Computed values

With DFT-r2SCAN, we obtain for SnIrZr (space group F-43m) a theoretical density of 10.37 g/cm^3, an E<sub>coh</sub> of 6.18 eV per atom and a DOS at E<sub>F</sub> of 1.59 per eV per atom. With r2SCAN+rVV10, we obtain for Pb<sub>6</sub>Te<sub>5</sub>I<sub>2</sub> (space group C2/m) a net magnetic moment μ of 0.00 μB/atom. With r2SCAN+rVV10, we obtain for UPS (space group I4/mmm) a formation enthalpy of -1.45 eV per atom. With DFT-r2SCAN, we obtain for WN<sub>2</sub> (tungsten dinitride) (space group P6<sub>3</sub>/mmc) a net magnetic moment μ of 0.00 μB/atom. Calculations on Li2Ni3Fe2O7 (space group Cm) with r2SCAN+U yield a computed E<sub>g</sub>^dir of 2.51 eV. Calculations on H3B7O9 (space group R3) with DFT-PBE yield a theoretical density of 0.70 g/cm^3 and an E<sub>coh</sub> of 5.99 eV per atom. Calculations on TiCrO<sub>4</sub> (space group Pmn2<sub>1</sub>) with DFT-r2SCAN (remark: the magnetic order is undecided) yield a net magnetic moment μ of 0.33 μB/atom. With r2SCANh, we obtain for Lu<sub>2</sub>LiKO<sub>4</sub> (space group Amm2) a computed E<sub>g</sub>^dir of 4.66 eV and a theoretical density of 6.75 g/cm^3. Calculations on W<sub>2</sub>TaBP<sub>2</sub> (space group Amm2) with DFT-PBE yield a mean atomic volume of 13.6 Å3/atom. Calculations on BaB2O2F4 (space group C2) with DFT-PBE yield a net magnetic moment μ of 0.00 μB/atom. Calculations on Cu<sub>6</sub>Tl<sub>2</sub>Te<sub>7</sub> (space group Immm) with DFT-r2SCAN yield a theoretical density of 7.27 g/cm^3, an energy above the convex hull of competing phases of 43 meV per atom, an E<sub>coh</sub> of 3.00 eV per atom and a DOS at E<sub>F</sub> of 0.32 per eV per atom. With DFT-r2SCAN, we obtain for Li<sub>2</sub>S<sub>2</sub>O<sub>6</sub> (space group R-3) a theoretical density of 1.88 g/cm^3, an energy above the convex hull of competing phases of 101 meV per atom and an E<sub>coh</sub> of 4.28 eV per atom.